Compound & Case & Functional & Remark & Result \\
\hline
aqueous-phase Si–N bond cleavage of Si(SiH$_3$)$_3$–NHSiH$_3$ (Si-rich nitride cluster) by HF & 3 additional explicit water molecules, 1 M etchant, associative mechanism & r2SCAN-D4/SMD//B3LYP-D4 & this method missed its lab check; ωB97M-V's Si-N barriers are far below those from measured etch rates & Gibbs energy barrier at 25 °C (largest rise from the reactants or any minimum reached first) 60.7 kJ/mol; log10 of the Eyring rate per bond in s⁻¹ (25 °C, 1 mol/L of etchant) 2.2 \\
the aqueous oxidation of the Ge-Si bond of Ge(OH)2F-SiH3 (a cluster model of SiGe) by HO2⁻ & 3 further explicit waters, etchant at 1 mol/L, multistep oxidation & LC-ωPBE-D3(BJ)/SMD//B3LYP-D4 & this method missed its lab check; another path, with a much lower barrier, may be taken instead; ωB97M-V's barriers for Ge and SiGe are far above those from measured etch rates & Gibbs energy barrier at 25 °C (largest rise from the reactants or any minimum reached first) 51.6 kJ/mol; log10 of the Eyring rate per bond in s⁻¹ (25 °C, 1 mol/L of etchant) 3.8 \\
aqueous HO$_2$⁻ etching step that cleaves the Si-O bond of Si(CH$_3$)$_2$(OH)-OSi(OH)$_3$ (low-k organosilicate cluster model) while keeping the O-O bond of HO$_2$⁻ & 3 additional explicit water molecules, 1 M etchant, associative mechanism & ωB97M-V/SMD//B3LYP-D4 & this method missed its lab check & Gibbs energy barrier at 25 °C (largest rise from the reactants or any minimum reached first) 61.9 kJ/mol; log10 of the Eyring rate per bond in s⁻¹ (25 °C, 1 mol/L of etchant) 1.9; log10 of the second-order Eyring rate constant per bond in L mol⁻¹ s⁻¹ (25 °C, dilute limit) 5.3 \\
OH⁻-mediated In–As bond scission in the InAs model cluster In(OH)$_2$(H$_2$O)-AsH$_2$ in water & no further explicit waters, etchant at 1 mol/L, hydrolysis & r2SCAN-D4/SMD//B3LYP-D4 & this method missed its lab check; the metal has fewer neighbors than in many solids, so may react far more easily than its film; the metal may hold too few waters; with so few waters the barrier may be far off; ωB97M-V's barriers on metals are below measured ones & Gibbs energy barrier at 25 °C (largest rise from the reactants or any minimum reached first) 101.9 kJ/mol; log10 of the Eyring rate per bond in s⁻¹ (25 °C, 1 mol/L of etchant) -5.1 \\
F⁻-induced Ge–O bond scission in the SiGe model cluster GeH(SiH$_3$)$_2$-OH in water & 3 additional explicit water molecules, 1 M etchant, associative mechanism & PBE0-D3(BJ)/SMD//B3LYP-D4 & this method missed its lab check; rough, as its top isn't a saddle & Gibbs energy barrier at 25 °C (largest rise from the reactants or any minimum reached first) 89.9 kJ/mol; log10 of the Eyring rate per bond in s⁻¹ (25 °C, 1 mol/L of etchant) -3.0 \\
aqueous cleavage of the Si-N bond of Si(SiH3)3-NHSiH3 (a cluster model of silicon-rich nitride) by HF with H3O⁺ & 1 M pre-complexed etchant, +3 explicit H2O, associative route & ωB97M-V/C-PCM//B3LYP-D4 & this method missed its lab check; ωB97M-V's Si-N barriers are far below those from measured etch rates & Gibbs energy barrier at 25 °C (largest rise from the reactants or any minimum reached first) 11.1 kJ/mol; log10 of the Eyring rate per bond in s⁻¹ (25 °C, 1 mol/L of preassociated etchant) 10.8 \\
aqueous-phase Si–H bond breaking induced by NH$_2$O⁻ in the SiH(GeH$_3$)$_2$–H cluster representing SiGe & 3 additional explicit water molecules, 1 M etchant, associative mechanism & PBE0-D3(BJ)/SMD//B3LYP-D4 & this method missed its lab check & Gibbs energy barrier at 25 °C (largest rise from the reactants or any minimum reached first) 73.8 kJ/mol; log10 of the Eyring rate per bond in s⁻¹ (25 °C, 1 mol/L of etchant) -0.1 \\
the aqueous cleavage of the Si-N bond of Si(NH2)F2-NHSiH3 (a cluster model of silicon nitride) by two HF & 3 further explicit waters, etchant at 1 mol/L, its parts already together, an alternative to the lowest path found, associative path & ωB97M-V/C-PCM//B3LYP-D4 & this method missed its lab check; rough, as a constrained structure stands in for a saddle; ωB97M-V's Si-N barriers are far below those from measured etch rates & Gibbs energy barrier at 25 °C (largest rise from the reactants or any minimum reached first) 67.3 kJ/mol \\
Si–N scission reaction between F⁻ and a water-solvated silicon nitride cluster (SiF₃-NHSi(OH)₃) & 3 further explicit waters, etchant at 1 mol/L, an alternative to the lowest path found, associative path & PBE0-D3(BJ)/SMD//B3LYP-D4 & this method missed its lab check; ωB97M-V's Si-N barriers are far below those from measured etch rates & Gibbs energy barrier at 25 °C (largest rise from the reactants or any minimum reached first) 62.0 kJ/mol \\
breaking of the germanium–germanium bond in Ge(GeH$_3$)$_2$(OH)-GeH$_3$ (a molecular model of germanium) by the HF$_2$⁻ anion with the NH$_4$⁺ cation in water & 1 M pre-complexed etchant, +3 explicit H2O, associative route, alternative to the lowest route found & LC-ωPBE-D3(BJ)/SMD//B3LYP-D4 & this method missed its lab check; rough, as a constrained structure stands in for a saddle; ωB97M-V's barriers for Ge and SiGe are far above those from measured etch rates & Gibbs energy barrier at 25 °C (largest rise from the reactants or any minimum reached first) 155.9 kJ/mol \\
Si–N bond-breaking step in the wet etching of SiCN (modeled by the Si(CH$_3$)$_2$(NH$_2$)-NHSiH$_3$ cluster) by aqueous HF with H$_3$PO$_4$ & 1 M pre-complexed etchant, +3 explicit H2O, associative route & LC-ωPBE-D3(BJ)/SMD//B3LYP-D4 & this method missed its lab check; ωB97M-V's Si-N barriers are far below those from measured etch rates & Gibbs energy barrier at 25 °C (largest rise from the reactants or any minimum reached first) 33.6 kJ/mol; log10 of the Eyring rate per bond in s⁻¹ (25 °C, 1 mol/L of preassociated etchant) 6.9 \\
the aqueous cleavage of the In-O bond of In(OH)2(H2O)-OGa(OH)2(H2O) (a cluster model of an oxide of In, Ga, Zn or Sn, such as IGZO or ITO) by HCl & 3 further explicit waters, etchant at 1 mol/L, its parts already together, a path on which the metal first binds the new group & LC-ωPBE-D3(BJ)/SMD//B3LYP-D4 & this method missed its lab check; the metal has fewer neighbors than in many solids, so may react far more easily than its film; the metal may hold too few waters; ωB97M-V's barriers on metals are below measured ones; forms with a further bridge, which can be much lower, were left out & Gibbs energy barrier at 25 °C (largest rise from the reactants or any minimum reached first) 33.6 kJ/mol; log10 of the Eyring rate per bond in s⁻¹ (25 °C, 1 mol/L of preassociated etchant) 6.9 \\
aqueous cleavage of the Si-O bond of Si-OH at a corner of the cube Si8O12, whose other corners bear H (a cluster model of SiO2) by water (helped by H3PO4) & associative alternative to the lowest reaction path identified, at 1 M etchant with 3 more explicit waters & PBE0-D3(BJ)/SMD//B3LYP-D4 & this method missed its lab check & Gibbs energy barrier at 25 °C (largest rise from the reactants or any minimum reached first) 80.1 kJ/mol \\
reaction of H$_2$O$_2$ with VO(OH)$_2$–OVO(OH)$_2$ (model compound for V$_2$O$_5$) in water that cleaves the V–O linkage but not the reagent's O–O bond & 3 extra explicit H2O, [etchant] = 1 M, incoming ligand coordinates to the metal first & ωB97M-V/SMD//B3LYP-D4 & this method missed its lab check; the metal has fewer neighbors than in many solids, so may react far more easily than its film; the metal may hold too few waters; ωB97M-V's barriers on metals are below measured ones; forms with a further bridge, which can be much lower, were left out & Gibbs energy barrier at 25 °C (largest rise from the reactants or any minimum reached first) 42.5 kJ/mol; log10 of the Eyring rate per bond in s⁻¹ (25 °C, 1 mol/L of etchant) 5.4 \\
H$_3$PO$_4$-promoted hydrolysis by water of the Si-O bond of a Si(OH)$_3$-OSi(CH$_3$)$_3$ model cluster (silylated oxide or low-k film), aqueous & associative alternative to the lowest reaction path identified, at 1 M etchant with 3 more explicit waters & ωB97M-V/C-PCM//B3LYP-D4 & this method missed its lab check; a structure keeps a stray imaginary mode; the vibrations don't confirm a saddle & Gibbs energy barrier at 25 °C (largest rise from the reactants or any minimum reached first) 95.5 kJ/mol \\
aqueous cleavage of the Si-Si bond of SiF3-SiH2PH2 (a cluster model of phosphorus-doped silicon) by F⁻ & associative alternative to the lowest reaction path identified, at 1 M etchant with 3 more explicit waters & ωB97M-V/SMD//B3LYP-D4 & this method missed its lab check; rough, as a constrained structure stands in for a saddle & Gibbs energy barrier at 25 °C (largest rise from the reactants or any minimum reached first) 71.1 kJ/mol \\
aqueous cleavage of the Si-H bond of Si-H at a corner of a ten-atom cage cut from silicon and capped with H, as on a (111) face (a cluster model of silicon) by HF2⁻ with NH4⁺ & with 3 extra waters treated explicitly, 1 mol L⁻¹ preassembled etchant, direct pathway involving no adduct & PBE0-D3(BJ)/SMD//B3LYP-D4 & this method missed its lab check & Gibbs energy barrier at 25 °C (largest rise from the reactants or any minimum reached first) 120.2 kJ/mol; log10 of the Eyring rate per bond in s⁻¹ (25 °C, 1 mol/L of preassociated etchant) -8.3 \\
aqueous-phase scission of the Si–Si bond in SiF$_3$-SiF$_3$ (a molecular model of silicon) by HF & associative alternative to the lowest reaction path identified, at 1 M etchant with 3 more explicit waters & r2SCAN-D4/SMD//B3LYP-D4 & this method missed its lab check; rough, as a constrained structure stands in for a saddle & Gibbs energy barrier at 25 °C (largest rise from the reactants or any minimum reached first) 89.0 kJ/mol \\
the aqueous cleavage of the Si-O bond of SiH3-OH by water (helped by H3PO4) & 3 further explicit waters, etchant at 1 mol/L, associative path & r2SCAN-D4/SMD//B3LYP-D4 & this method missed its lab check & Gibbs energy barrier at 25 °C (largest rise from the reactants or any minimum reached first) 54.7 kJ/mol; log10 of the Eyring rate per bond in s⁻¹ (25 °C, 1 mol/L of etchant) 3.2 \\
aqueous cleavage of the Si-Si bond of SiH2-SiH2 in the ring SiH2(SiH2)4 (a cluster model of amorphous silicon) by HF & 3 extra explicit H2O, [etchant] = 1 M, direct route, no adduct & PBE0-D3(BJ)/SMD//B3LYP-D4 & this method missed its lab check & Gibbs energy barrier at 25 °C (largest rise from the reactants or any minimum reached first) 108.0 kJ/mol; log10 of the Eyring rate per bond in s⁻¹ (25 °C, 1 mol/L of etchant) -6.1 \\
oxidative attack of aqueous HO$_2$⁻ on the Si–Ge bond of the Si(GeH$_3$)(OH)$_2$–GeH$_3$ cluster model of SiGe & stepwise oxidative pathway, 1 M etchant, 6 added explicit waters & ωB97M-V/C-PCM//B3LYP-D4 & this method missed its lab check; ωB97M-V's barriers for Ge and SiGe are far above those from measured etch rates & Gibbs energy barrier at 25 °C (largest rise from the reactants or any minimum reached first) 30.1 kJ/mol; log10 of the Eyring rate per bond in s⁻¹ (25 °C, 1 mol/L of etchant) 7.5 \\
H$_3$O⁺-assisted cleavage of the Si–O bond by H$_3$PO$_4$ in water for the Si(OSiH$_3$)$_2$(OH)-OH cluster model of SiO$_2$ & 1 M pre-complexed etchant, +3 explicit H2O, associative route, alternative to the lowest route found & LC-ωPBE-D3(BJ)/SMD//B3LYP-D4 & this method missed its lab check & Gibbs energy barrier at 25 °C (largest rise from the reactants or any minimum reached first) 66.6 kJ/mol \\
F⁻-induced Ge–Si bond scission in the SiGe model cluster GeH$_2$(SiH$_3$)-SiH$_3$ in water & 6 extra explicit H2O, [etchant] = 1 M, direct route, no adduct & LC-ωPBE-D3(BJ)/SMD//B3LYP-D4 & this method missed its lab check; rough, as its top isn't a saddle; ωB97M-V's barriers for Ge and SiGe are far above those from measured etch rates & Gibbs energy barrier at 25 °C (largest rise from the reactants or any minimum reached first) 177.8 kJ/mol; log10 of the Eyring rate per bond in s⁻¹ (25 °C, 1 mol/L of etchant) -18.4 \\
NH$_3$-mediated hydrolytic cleavage of the Si–H bond of Si(OH)$_3$-H in water & associative alternative to the lowest reaction path identified, at 1 M etchant with 3 more explicit waters & DLPNO-CCSD(T)/CBS//B3LYP-D4 plus ωB97M-V/SMD solvation & this method missed its lab check & Gibbs energy barrier at 25 °C (largest rise from the reactants or any minimum reached first) 93.7 kJ/mol \\
aqueous Hf-O scission with HF as the etching species (Hf(OH)$_3$-OHf(OH)$_3$ cluster for HfO$_2$) & 4 extra explicit H2O, [etchant] = 1 M, incoming ligand coordinates to the metal first & ωB97M-V/C-PCM//B3LYP-D4 & this method missed its lab check; the metal has fewer neighbors than in many solids, so may react far more easily than its film; the metal may hold too few waters; ωB97M-V's barriers on metals are below measured ones; forms with a further bridge, which can be much lower, were left out & Gibbs energy barrier at 25 °C (largest rise from the reactants or any minimum reached first) 67.7 kJ/mol; log10 of the Eyring rate per bond in s⁻¹ (25 °C, 1 mol/L of etchant) 0.9 \\
Si–N bond-breaking reaction between OH⁻ and a cluster mimicking silicon nitride (Si(NH$_2$)$_2$(OH)-NHSiH$_3$) under aqueous conditions & 4 additional explicit water molecules, 1 M etchant, associative mechanism & LC-ωPBE-D3(BJ)/SMD//B3LYP-D4 & this method missed its lab check; ωB97M-V's Si-N barriers are far below those from measured etch rates & Gibbs energy barrier at 25 °C (largest rise from the reactants or any minimum reached first) 58.4 kJ/mol; log10 of the Eyring rate per bond in s⁻¹ (25 °C, 1 mol/L of etchant) 2.6 \\
GeH$_2$(SiH$_3$)-H + H$_2$O$_2$ + F⁻ in water, oxidation at the Ge-H bond (cluster model of SiGe) & 3 more explicit waters, c(etchant) = 1 mol/L, etchant preassembled, oxidation in one step & PBE0-D3(BJ)/SMD//B3LYP-D4 & this method missed its lab check; B3LYP-D4 and ωB97M-V disagree, so the saddle may be misplaced; ωB97M-V's barriers for Ge and SiGe are far above those from measured etch rates & Gibbs energy barrier at 25 °C (largest rise from the reactants or any minimum reached first) 132.5 kJ/mol; log10 of the Eyring rate per bond in s⁻¹ (25 °C, 1 mol/L of preassociated etchant) -10.4 \\
Ge–H bond cleavage in GeH$_3$-H by NH$_2$O⁻ in aqueous solution & microsolvated by 3 extra waters, 1 mol/L etchant, direct reaction without forming an adduct, not the most favorable path found & PBE0-D3(BJ)/SMD//B3LYP-D4 & this method missed its lab check; ωB97M-V's barriers for Ge and SiGe are far above those from measured etch rates & Gibbs energy barrier at 25 °C (largest rise from the reactants or any minimum reached first) 128.1 kJ/mol \\
the aqueous cleavage of the Zr-O bond of Zr(OH)2F-OZr(OH)3 (a cluster model of ZrO2) by HF & 3 further explicit waters, etchant at 1 mol/L, a path on which the metal first binds the new group & PBE0-D3(BJ)/SMD//B3LYP-D4 & this method missed its lab check; the metal has fewer neighbors than in many solids, so may react far more easily than its film; the metal may hold too few waters; ωB97M-V's barriers on metals are below measured ones; forms with a further bridge, which can be much lower, were left out & Gibbs energy barrier at 25 °C (largest rise from the reactants or any minimum reached first) 43.2 kJ/mol; log10 of the Eyring rate per bond in s⁻¹ (25 °C, 1 mol/L of etchant) 5.2 \\
aqueous cleavage of the Sn-O bond of Sn(OH)3-OIn(OH)2(H2O) (a cluster model of an oxide of In, Ga, Zn or Sn, such as IGZO or ITO) by water & hydrolysis in pure water, 3 additional explicit water molecules & r2SCAN-D4/SMD//B3LYP-D4 & this method missed its lab check; the metal has fewer neighbors than in many solids, so may react far more easily than its film; the metal may hold too few waters; ωB97M-V's barriers on metals are below measured ones; forms with a further bridge, which can be much lower, were left out & Gibbs energy barrier at 25 °C (largest rise from the reactants or any minimum reached first) 44.9 kJ/mol; log10 of the Eyring rate per bond in s⁻¹ (25 °C, in pure water) 4.9 \\
OH⁻-mediated Si–O bond scission in the SiO$_2$ model cluster Si(OH)$_3$-OSi(OH)$_2$F in water & 3 additional explicit water molecules, 1 M etchant, associative mechanism & ωB97M-V/SMD//B3LYP-D4 & this method missed its lab check & Gibbs energy barrier at 25 °C (largest rise from the reactants or any minimum reached first) 68.2 kJ/mol; log10 of the Eyring rate per bond in s⁻¹ (25 °C, 1 mol/L of etchant) 0.9; log10 of the second-order Eyring rate constant per bond in L mol⁻¹ s⁻¹ (25 °C, dilute limit) 8.5 \\
aqueous-phase scission of the Si-C linkage by HF with H$_3$O⁺ in the Si(OH)$_2$F-CH$_3$ cluster representing a low-κ organosilicate dielectric & 1 M pre-complexed etchant, +3 explicit H2O, associative route & ωB97M-V/SMD//B3LYP-D4 & this method missed its lab check & Gibbs energy barrier at 25 °C (largest rise from the reactants or any minimum reached first) 150.1 kJ/mol; log10 of the Eyring rate per bond in s⁻¹ (25 °C, 1 mol/L of preassociated etchant) -13.5 \\